Relaxed structures from a DFT study of these cases:
- N on Si's site with added H near the interface of Si3N4 on Si(001)
- N on Si's site near the interface of Si3N4 on Si(001)

They can include metastable forms and reference structures, such as a clean host or a free molecule. Learned potentials proposed many of the starting structures, and made any amorphous part.

A periodic cell (H18N73Si162, charge +1), relaxed in r2SCAN:
253
Lattice="11.5491 0 0 0 11.5491 0 0.5542 0.4135 28.1478" pbc="T T T"
N 6.864 3.532 0.033
Si 6.571 8.95 0.049
N 11.411 5.027 0.085
N 6.561 10.639 0.115
H 0.124 5.988 0.272
N 4.042 3.941 0.46
N 4.166 0.224 0.564
Si 9.721 0.457 0.801
Si 9.935 4.56 0.985
Si 9.727 8.466 0.977
Si 2.485 3.469 1.149
Si 5.644 3.807 1.221
Si 2.559 11.528 1.24
Si 2.825 7.74 1.344
Si 5.655 11.421 1.41
Si 5.221 7.841 1.557
Si 9.974 2.369 2.228
Si 2.136 5.687 2.371
Si 9.779 6.392 2.392
Si 5.891 5.816 2.521
Si 9.642 10.207 2.492
Si 5.997 1.923 2.585
Si 2.18 9.654 2.592
Si 2.274 1.813 2.713
Si 5.733 9.689 2.936
Si 8.039 2.168 3.741
Si 0.193 6.087 3.735
Si 0.207 2.158 3.806
Si 7.874 6.062 3.791
Si 0.114 9.901 3.781
Si 3.981 5.791 3.916
Si 7.838 9.857 3.973
Si 4.153 1.94 4.069
Si 3.861 9.751 4.235
Si 0.201 4.126 5.123
Si 7.931 4.088 5.133
Si 0.173 0.231 5.22
Si 0.17 7.97 5.189
Si 7.899 0.278 5.253
Si 4.06 3.938 5.319
Si 7.852 7.897 5.273
Si 3.968 7.726 5.351
Si 4.019 0.135 5.516
Si 9.841 4.098 6.515
Si 9.815 0.196 6.631
Si 2.08 4.029 6.586
Si 6.027 4.038 6.591
Si 9.796 7.913 6.605
Si 2.026 0.201 6.714
Si 6.02 0.203 6.725
Si 2.043 7.866 6.651
Si 5.94 7.875 6.657
Si 9.847 2.193 7.902
Si 2.074 2.145 8.016
Si 5.996 2.159 8.029
Si 2.084 5.932 7.977
Si 5.989 5.946 7.985
Si 9.862 5.98 7.951
Si 2.076 9.783 8.029
Si 9.72 9.821 8.044
Si 5.955 9.798 8.062
Si 7.971 2.254 9.308
Si 4.03 5.936 9.315
Si 7.933 6.069 9.297
Si 11.682 9.691 9.347
Si 4.027 2.125 9.362
Si 11.705 2.148 9.353
Si 0.212 5.883 9.375
Si 4.015 9.793 9.416
Si 7.787 9.916 9.535
Si 11.598 11.679 10.548
Si 3.905 0.196 10.744
Si 4.066 4.047 10.715
Si 7.993 4.195 10.668
Si 3.984 7.813 10.732
Si 7.835 0.481 10.824
Si 0.288 4.005 10.811
Si 11.711 7.769 10.767
Si 7.832 7.89 10.796
Si 1.897 11.638 11.892
Si 6.043 4.051 11.983
Si 9.809 11.698 11.998
Si 9.884 4.072 12.099
Si 5.857 7.813 12.148
Si 9.778 7.775 12.124
Si 2.254 3.91 12.223
Si 2.095 7.721 12.156
Si 6.655 1.843 12.543
Si 4.925 0.462 12.876
Si 10.037 2.068 13.29
Si 1.994 9.761 13.312
Si 9.748 9.756 13.348
Si 5.868 9.881 13.333
Si 2.329 1.806 13.406
Si 5.887 5.824 13.611
Si 9.817 5.906 13.607
Si 2.162 5.813 13.669
N 3.813 1.146 14.17
Si 8.021 1.974 14.425
Si 0.369 1.97 14.649
Si 3.932 9.823 14.619
Si 7.807 9.73 14.659
Si 11.648 9.739 14.714
Si 7.822 5.829 14.931
Si 11.763 5.893 15.011
Si 4.023 5.835 15.233
Si 3.885 0.326 15.797
Si 7.847 11.723 15.862
Si 7.824 3.692 15.999
Si 4.056 8.078 15.998
Si 11.573 11.677 16.03
Si 11.729 3.758 16.1
Si 7.741 7.861 16.138
Si 11.798 7.954 16.253
H 9.589 9.78 17.133
Si 5.947 11.786 17.204
Si 9.631 0.654 17.286
Si 9.768 3.11 17.254
Si 9.704 8.291 17.309
Si 1.942 11.795 17.328
Si 3.964 4.25 17.413
Si 5.849 8.554 17.393
Si 2.316 8.665 17.375
Si 6.176 3.193 17.648
Si 1.748 3.285 17.778
N 5.92 10.207 17.997
N 2.143 10.261 18.21
N 6.259 1.53 18.404
N 1.595 1.617 18.469
N 2.731 7.4 18.529
N 5.614 7.476 18.749
N 9.793 3.971 18.846
H 6.561 10.225 18.797
N 6.688 4.321 18.921
N 1.276 4.535 18.944
H 11.541 7.17 18.907
H 6.448 7.02 19.102
N 4.006 5.044 19.221
Si 4.156 6.869 19.368
N 11.14 9.879 19.405
Si 9.921 11.137 19.394
Si 1.317 7.327 19.529
Si 9.823 8.698 19.611
Si 8.24 4.046 19.666
Si 1.258 10.151 19.75
Si 11.288 4.225 19.759
Si 0.771 1.343 20.045
Si 5.405 4.256 20.136
N 8.759 10.059 20.128
N 10.664 0.848 20.224
Si 6.419 1.646 20.174
Si 2.394 4.885 20.256
H 10.04 1.62 20.434
N 1.643 8.73 20.512
N 7.821 2.593 20.592
N 5.104 2.676 20.65
N 0.504 2.909 20.645
N 1.715 6.329 20.813
H 4.024 10.279 20.84
N 1.599 11.52 20.788
N 9.294 7.737 20.978
H 6.153 8.7 20.978
N 8.392 5.022 21.085
N 4.124 7.102 21.126
N 10.94 5.042 21.266
N 5.994 0.537 21.471
H 6.528 5.763 21.533
Si 2.565 7.722 21.511
N 5.759 5.105 21.573
Si 8.362 9.201 21.604
N 3.113 4.356 21.741
Si 9.592 6.133 21.686
N 6.63 9.2 21.726
N 3.996 10.375 21.858
Si 11.25 3.463 22.041
Si 8.308 3.553 21.985
Si 4.898 1.772 22.129
Si 4.284 5.678 22.188
Si 2.661 11.453 22.213
N 3.182 1.56 22.327
Si 5.708 10.553 22.284
N 9.79 2.739 22.365
H 11.599 8.788 22.524
Si 2.517 3.086 22.802
H 11.038 11.546 22.796
N 11.319 7.961 23.04
N 2.429 8.071 23.097
N 0.837 3.032 23.2
N 8.976 9.519 23.23
N 9.305 6.398 23.416
N 8.002 3.789 23.693
N 8.234 0.923 23.845
N 5.454 2.016 23.785
Si 9.832 8.066 23.835
N 2.112 10.828 23.791
N 10.907 11.505 23.806
Si 9.116 2.392 23.898
N 4.239 5.926 23.882
Si 1.12 7.419 23.922
N 6.062 10.808 23.987
N 1.379 5.773 24.058
H 4.457 7.914 24.222
Si 9.243 11.063 24.177
N 3.109 3.52 24.326
Si 2.685 9.238 24.311
Si 6.601 0.865 24.431
H 0.618 5.261 24.497
Si 8.401 5.307 24.477
Si 2.84 5.186 24.727
N 4.319 8.812 24.676
Si 12 2.736 24.831
Si 0.817 11.531 24.77
N 7.055 6.289 24.871
Si 4.481 2.781 25.046
Si 5.509 5.63 25.006
N 10.293 2.504 25.058
N 1.42 8.422 25.314
Si 5.573 9.758 25.283
N 1.313 1.481 25.52
N 10.112 8.387 25.554
N 5.246 4.127 25.77
N 11.959 4.082 25.886
N 8.824 10.827 25.852
N 9.118 4.865 26.008
N 11.916 10.704 26.144
N 6.588 0.999 26.172
Si 10.319 3.712 26.245
N 3.937 1.725 26.296
N 6.993 8.832 26.274
Si 11.681 9.027 26.263
Si 6.778 7.069 26.433
Si 8.832 9.215 26.358
N 2.825 5.321 26.462
N 5.2 6.508 26.547
N 4.753 10.574 26.506
Si 2.32 1.714 26.937
Si 5.047 0.627 26.992
H 4.056 10.028 26.995
Si 8.014 11.934 27.026
Si 4.452 5.05 27.058
Si 1.425 4.571 27.151
H 10.284 3.247 27.629
Si 8.593 5.077 27.682
N 7.8 6.577 27.677
Si 12.011 11.073 27.826
N 9.048 1.325 27.892
N 2.07 3.181 27.932
N 11.612 9.243 28.028
N 2.05 11.884 27.994
H 7.755 2.976 28.131
H 8.383 7.308 28.074
H 2.994 8.334 28.061
N 8.852 8.997 28.067

A periodic cell (H18N73Si162, charge +1), relaxed in r2SCAN:
253
Lattice="11.5491 0 0 0 11.5491 0 0.5542 0.4135 28.1478" pbc="T T T"
N 6.866 3.53 0.032
Si 6.569 8.945 0.041
N 11.409 5.025 0.089
N 6.562 10.634 0.122
H 0.108 5.993 0.262
N 4.042 3.941 0.464
N 4.161 0.214 0.573
Si 9.721 0.452 0.799
Si 9.928 4.554 0.974
Si 9.726 8.464 0.967
Si 2.484 3.462 1.144
Si 5.645 3.802 1.217
Si 2.551 11.517 1.239
Si 2.818 7.723 1.341
Si 5.651 11.41 1.413
Si 5.218 7.832 1.552
Si 9.97 2.365 2.219
Si 2.127 5.664 2.362
Si 9.773 6.384 2.38
Si 5.89 5.809 2.524
Si 9.636 10.197 2.49
Si 5.993 1.916 2.58
Si 2.163 9.635 2.591
Si 2.268 1.806 2.707
Si 5.725 9.674 2.94
Si 8.039 2.159 3.732
Si 0.179 6.053 3.722
Si 0.2 2.144 3.796
Si 7.883 6.05 3.79
Si 0.094 9.873 3.79
Si 3.969 5.772 3.904
Si 7.835 9.84 3.97
Si 4.146 1.928 4.06
Si 3.845 9.73 4.232
Si 0.178 4.102 5.127
Si 7.933 4.074 5.132
Si 0.161 0.221 5.208
Si 7.897 0.268 5.238
Si 0.152 7.918 5.181
Si 4.047 3.922 5.312
Si 3.949 7.698 5.343
Si 7.865 7.882 5.277
Si 4.005 0.12 5.502
Si 9.826 4.052 6.545
Si 9.807 0.181 6.625
Si 2.062 4.025 6.574
Si 6.02 4.025 6.572
Si 2.015 7.842 6.639
Si 5.936 7.834 6.625
Si 9.805 7.853 6.632
Si 2.011 0.201 6.699
Si 6.013 0.185 6.694
Si 2.037 2.15 8
Si 5.974 2.144 7.994
Si 9.808 2.147 7.952
Si 2.048 5.918 7.979
Si 5.967 5.918 7.979
Si 9.807 5.91 8.009
Si 2.061 9.771 7.993
Si 5.973 9.76 7.992
Si 9.803 9.796 8.015
Si 4.005 2.15 9.309
Si 7.896 2.146 9.347
Si 4.005 5.95 9.296
Si 4.016 9.773 9.313
Si 11.693 2.146 9.377
Si 7.857 5.91 9.375
Si 11.732 5.895 9.397
Si 7.861 9.763 9.395
Si 11.733 9.769 9.405
Si 4.013 0.18 10.605
Si 7.855 0.22 10.679
Si 11.746 0.212 10.701
Si 3.992 4.066 10.692
Si 4.01 7.844 10.696
Si 7.838 4.011 10.801
Si 11.743 4.007 10.824
Si 7.867 7.816 10.753
Si 11.722 7.814 10.758
Si 2.167 0.235 12.044
Si 5.879 0.252 12.009
Si 9.795 11.678 11.995
Si 5.83 4.028 12.144
Si 9.791 4.063 12.13
Si 2.115 7.832 12.112
Si 5.911 7.827 12.092
Si 9.791 7.78 12.115
Si 2.179 4.028 12.189
Si 9.8 2.055 13.293
Si 2.073 9.842 13.335
Si 5.967 9.856 13.283
Si 9.792 9.753 13.357
Si 5.612 2.102 13.524
Si 5.885 5.924 13.549
Si 2.403 2.088 13.556
Si 2.121 5.941 13.586
Si 9.794 5.927 13.609
Si 7.758 2.018 14.548
Si 11.814 2.021 14.615
Si 4.04 10.067 14.562
Si 7.859 9.736 14.673
Si 11.703 9.778 14.71
N 4.006 2.083 14.778
Si 7.8 5.862 14.929
Si 4.015 5.903 15.029
Si 11.758 5.939 14.991
Si 3.992 0.528 15.938
Si 4.104 8.218 15.947
Si 7.865 11.711 15.922
Si 11.62 11.719 16.017
Si 7.882 3.754 16.068
Si 11.707 3.804 16.087
Si 7.763 7.884 16.157
Si 11.833 7.99 16.248
Si 3.999 3.593 16.389
H 9.609 9.801 17.117
Si 9.682 0.687 17.29
Si 9.801 3.153 17.273
Si 9.738 8.316 17.309
Si 6.008 11.763 17.309
Si 1.979 0.276 17.35
Si 5.87 8.549 17.429
Si 2.363 8.687 17.372
Si 6.214 3.182 17.615
Si 1.776 3.279 17.702
N 5.91 10.189 18.081
N 2.16 10.283 18.201
N 6.292 1.546 18.434
N 1.612 1.64 18.459
N 2.779 7.43 18.511
N 5.644 7.433 18.737
N 9.813 4.002 18.852
N 6.647 4.318 18.908
N 1.355 4.514 18.904
H 6.449 6.852 18.945
H 11.591 7.184 18.877
H 6.479 10.181 18.933
N 4.025 5.084 19.376
Si 4.182 6.828 19.381
N 11.163 9.902 19.401
Si 9.947 11.161 19.403
Si 1.366 7.336 19.509
Si 8.231 4.069 19.649
Si 9.846 8.724 19.611
Si 11.342 4.25 19.739
Si 1.281 10.165 19.752
Si 0.792 1.369 20.047
N 8.782 10.085 20.126
N 10.684 0.872 20.232
Si 6.432 1.681 20.204
Si 5.371 4.288 20.155
Si 2.481 4.887 20.236
H 10.062 1.643 20.45
N 1.667 8.741 20.503
N 7.836 2.622 20.591
N 0.523 2.933 20.64
N 5.112 2.692 20.673
N 1.755 6.331 20.783
N 1.621 11.541 20.78
H 4.023 10.254 20.859
N 9.311 7.761 20.969
N 8.402 5.051 21.061
H 6.128 8.635 21.059
N 10.963 5.069 21.247
N 4.165 7.155 21.157
N 6.011 0.557 21.489
Si 2.591 7.725 21.505
N 5.786 5.092 21.628
H 6.535 5.772 21.577
Si 8.367 9.217 21.593
Si 9.608 6.152 21.667
N 6.638 9.222 21.717
N 3.105 4.371 21.784
N 4.006 10.394 21.871
Si 11.264 3.49 22.031
Si 8.313 3.59 21.975
Si 4.9 1.792 22.142
Si 4.298 5.695 22.196
Si 2.671 11.472 22.219
N 3.186 1.574 22.346
Si 5.717 10.569 22.286
N 9.797 2.776 22.358
H 11.603 8.786 22.506
Si 2.52 3.106 22.818
H 11.039 11.558 22.795
N 11.317 7.968 23.032
N 2.42 8.081 23.09
N 0.835 3.039 23.2
N 8.979 9.535 23.223
N 9.301 6.412 23.402
N 8.004 3.807 23.685
N 8.236 0.94 23.846
N 5.454 2.028 23.802
Si 9.83 8.079 23.824
N 2.111 10.838 23.791
N 10.906 11.517 23.805
Si 9.118 2.41 23.885
N 4.234 5.94 23.898
Si 1.117 7.426 23.915
N 6.066 10.819 23.994
N 1.373 5.783 24.07
H 4.452 7.919 24.224
Si 9.242 11.077 24.174
Si 2.682 9.245 24.3
Si 6.602 0.878 24.437
N 3.097 3.526 24.356
H 0.611 5.273 24.509
Si 8.4 5.322 24.467
Si 2.838 5.199 24.733
N 4.315 8.82 24.674
Si 11.999 2.744 24.828
Si 0.815 11.538 24.767
N 7.053 6.298 24.874
Si 5.506 5.636 25.009
N 10.291 2.513 25.052
Si 4.478 2.79 25.059
N 1.418 8.43 25.308
Si 5.569 9.765 25.28
N 1.306 1.485 25.524
N 10.11 8.392 25.547
N 5.248 4.134 25.782
N 11.957 4.085 25.89
N 8.822 10.833 25.851
N 9.118 4.877 26.002
N 11.908 10.709 26.14
N 6.587 1.002 26.182
Si 10.315 3.72 26.237
N 3.936 1.729 26.308
N 6.993 8.836 26.278
Si 11.679 9.031 26.254
Si 6.779 7.072 26.435
Si 8.832 9.22 26.35
N 2.823 5.333 26.474
N 4.755 10.574 26.512
N 5.202 6.516 26.558
Si 2.316 1.715 26.936
Si 5.045 0.628 26.996
H 4.044 10.032 26.984
Si 8.011 11.933 27.029
Si 4.451 5.059 27.063
Si 1.424 4.574 27.151
H 10.271 3.25 27.62
Si 8.589 5.079 27.674
N 7.797 6.579 27.683
Si 12.008 11.071 27.82
N 9.044 1.322 27.9
N 2.065 3.182 27.934
N 11.613 9.242 28.023
N 2.045 11.882 27.994
H 7.758 2.975 28.13
H 8.392 7.308 28.068
H 2.988 8.318 28.059
N 8.852 8.998 28.061

A periodic cell (H18N73Si162, net moment 1 μB), relaxed in r2SCAN:
253
Lattice="11.5491 0 0 0 11.5491 0 0.5542 0.4135 28.1478" pbc="T T T"
N 6.864 3.526 0.033
Si 6.568 8.944 0.045
N 11.403 5.024 0.101
N 6.559 10.632 0.126
H 0.108 5.987 0.287
N 4.041 3.932 0.472
N 4.159 0.212 0.578
Si 9.716 0.451 0.809
Si 9.923 4.548 0.982
Si 9.725 8.464 0.972
Si 2.483 3.455 1.153
Si 5.645 3.79 1.221
Si 2.549 11.51 1.243
Si 2.818 7.71 1.339
Si 5.648 11.402 1.419
Si 5.217 7.821 1.55
Si 9.966 2.357 2.229
Si 2.126 5.649 2.36
Si 9.77 6.376 2.382
Si 5.888 5.795 2.522
Si 9.635 10.189 2.496
Si 5.993 1.903 2.586
Si 2.162 9.622 2.588
Si 2.267 1.794 2.712
Si 5.721 9.66 2.94
Si 8.037 2.138 3.739
Si 0.178 6.028 3.715
Si 0.198 2.122 3.802
Si 7.879 6.026 3.785
Si 0.095 9.851 3.79
Si 3.968 5.748 3.902
Si 7.832 9.818 3.971
Si 4.145 1.906 4.066
Si 3.842 9.706 4.232
Si 0.177 4.079 5.128
Si 7.929 4.052 5.133
Si 0.159 0.195 5.212
Si 7.895 0.241 5.242
Si 0.153 7.886 5.17
Si 4.045 3.9 5.314
Si 3.947 7.671 5.339
Si 7.86 7.851 5.266
Si 4.003 0.095 5.505
Si 9.824 4.021 6.542
Si 9.805 0.144 6.627
Si 2.059 3.996 6.577
Si 6.018 3.996 6.575
Si 2.011 7.805 6.632
Si 5.935 7.798 6.617
Si 9.804 7.802 6.608
Si 2.009 0.168 6.703
Si 6.011 0.152 6.698
Si 9.805 2.117 7.947
Si 2.034 2.118 8.001
Si 5.973 2.111 7.996
Si 2.045 5.889 7.982
Si 5.968 5.889 7.981
Si 9.805 5.876 8.008
Si 2.055 9.728 7.985
Si 5.974 9.717 7.985
Si 9.8 9.73 7.984
Si 4.003 2.111 9.308
Si 7.897 2.108 9.345
Si 4.004 5.915 9.296
Si 4.013 9.718 9.298
Si 11.686 2.111 9.375
Si 7.858 5.866 9.38
Si 11.727 5.854 9.401
Si 7.874 9.696 9.37
Si 11.714 9.703 9.381
Si 4.011 11.669 10.577
Si 7.883 11.698 10.631
Si 3.992 4.033 10.69
Si 4.008 7.8 10.706
Si 11.711 11.692 10.652
Si 7.829 3.973 10.811
Si 11.747 3.972 10.833
Si 7.86 7.767 10.765
Si 11.723 7.767 10.769
Si 5.924 11.71 11.924
Si 2.116 11.696 11.956
Si 9.793 11.654 11.992
Si 9.788 4.032 12.134
Si 2.117 7.767 12.134
Si 5.903 7.76 12.116
Si 9.789 7.755 12.126
Si 2.186 3.963 12.195
Si 5.819 3.958 12.155
Si 9.798 2.032 13.31
Si 2.077 9.8 13.321
Si 5.963 9.81 13.269
Si 2.437 1.945 13.445
Si 5.574 1.953 13.419
Si 9.793 9.736 13.366
Si 2.143 5.874 13.623
Si 5.856 5.854 13.592
Si 9.79 5.902 13.618
N 4.013 1.693 14.35
Si 7.718 2.004 14.526
Si 0.303 2.003 14.592
Si 4.041 10.029 14.562
Si 7.851 9.735 14.674
Si 11.713 9.773 14.713
Si 7.793 5.848 14.942
Si 11.76 5.919 14.998
Si 4.009 5.888 15.142
Si 3.996 0.549 15.8
Si 4.099 8.208 15.942
Si 7.858 11.721 15.923
Si 11.631 11.728 16.019
Si 7.845 3.738 16.071
Si 11.737 3.785 16.089
Si 7.753 7.886 16.165
Si 11.842 7.985 16.253
Si 3.986 3.965 16.781
H 9.613 9.8 17.12
Si 2.011 0.33 17.319
Si 5.97 0.28 17.266
Si 9.681 0.693 17.278
Si 9.799 3.159 17.268
Si 9.739 8.313 17.309
Si 5.854 8.595 17.425
Si 2.376 8.722 17.376
Si 6.159 3.284 17.653
Si 1.815 3.371 17.744
N 5.868 10.247 18.051
N 2.178 10.33 18.193
N 6.236 1.606 18.425
N 1.651 1.694 18.454
N 2.789 7.479 18.541
N 5.65 7.51 18.772
N 9.819 4.023 18.856
H 11.594 7.234 18.911
H 6.436 10.252 18.903
N 6.667 4.385 18.956
N 1.339 4.584 18.951
H 6.454 6.919 18.958
N 4.035 5.158 19.448
Si 4.194 6.897 19.418
N 11.178 9.918 19.395
Si 9.96 11.175 19.383
Si 1.373 7.388 19.533
Si 9.863 8.736 19.612
Si 8.243 4.095 19.661
Si 1.297 10.207 19.738
Si 11.34 4.28 19.756
Si 0.812 1.404 20.024
N 8.803 10.1 20.13
N 10.703 0.896 20.195
Si 6.417 1.72 20.191
Si 5.393 4.35 20.198
Si 2.475 4.952 20.272
H 10.077 1.674 20.374
N 1.681 8.799 20.521
N 7.842 2.634 20.587
N 0.523 2.953 20.645
N 5.124 2.75 20.702
N 1.754 6.395 20.821
N 1.631 11.58 20.776
H 4.017 10.284 20.864
N 9.32 7.777 20.98
H 6.151 8.701 21.014
N 8.411 5.061 21.084
N 4.174 7.214 21.196
N 10.967 5.085 21.273
N 6.001 0.591 21.485
Si 2.598 7.784 21.523
H 6.535 5.828 21.637
Si 8.377 9.239 21.59
N 5.792 5.142 21.682
Si 9.611 6.167 21.683
N 6.646 9.256 21.712
N 3.095 4.416 21.814
N 4.005 10.42 21.877
Si 11.264 3.497 22.036
Si 8.319 3.593 21.978
Si 4.905 1.825 22.15
Si 4.291 5.742 22.222
Si 2.67 11.504 22.218
Si 5.719 10.6 22.28
N 3.19 1.606 22.355
N 9.801 2.775 22.365
H 11.6 8.791 22.498
Si 2.519 3.134 22.828
H 11.033 11.578 22.8
N 11.317 7.986 23.047
N 2.417 8.11 23.111
N 0.836 3.055 23.21
N 8.976 9.548 23.232
N 9.298 6.427 23.418
N 8.01 3.813 23.692
N 5.454 2.045 23.815
Si 9.827 8.093 23.831
N 2.11 10.864 23.797
N 10.902 11.531 23.81
N 8.234 0.952 23.857
Si 9.121 2.42 23.891
N 4.223 5.968 23.928
Si 1.117 7.449 23.929
N 6.066 10.836 23.994
N 1.367 5.807 24.095
H 4.44 7.933 24.238
Si 9.238 11.087 24.18
Si 2.68 9.273 24.315
Si 6.6 0.893 24.445
N 3.092 3.544 24.373
H 0.601 5.297 24.525
Si 8.399 5.329 24.473
N 4.313 8.837 24.685
Si 12.001 2.757 24.834
Si 2.831 5.217 24.754
Si 0.809 11.553 24.773
N 7.049 6.302 24.886
Si 5.5 5.647 25.024
N 10.293 2.521 25.059
Si 4.473 2.803 25.069
N 1.419 8.453 25.324
Si 5.571 9.78 25.279
N 1.304 1.497 25.534
N 10.109 8.402 25.555
N 5.245 4.144 25.795
N 11.956 4.095 25.901
N 8.817 10.84 25.857
N 9.116 4.882 26.009
N 11.896 10.725 26.147
N 6.586 1.012 26.191
Si 10.315 3.726 26.245
N 3.934 1.737 26.317
N 6.994 8.841 26.281
Si 11.674 9.046 26.261
Si 6.779 7.077 26.446
Si 8.829 9.227 26.356
N 2.821 5.342 26.495
N 4.759 10.585 26.514
N 5.203 6.522 26.578
Si 2.314 1.719 26.943
Si 5.044 0.636 27.003
H 4.052 10.037 26.988
Si 8.008 11.936 27.036
Si 4.45 5.064 27.079
Si 1.422 4.577 27.165
H 10.27 3.246 27.624
Si 8.587 5.077 27.68
N 7.801 6.581 27.691
Si 12.003 11.079 27.828
N 9.04 1.323 27.909
N 2.061 3.181 27.943
N 11.61 9.25 28.028
N 2.043 11.883 27.997
H 7.761 2.972 28.128
H 8.398 7.307 28.075
H 2.988 8.302 28.056
N 8.851 8.999 28.066
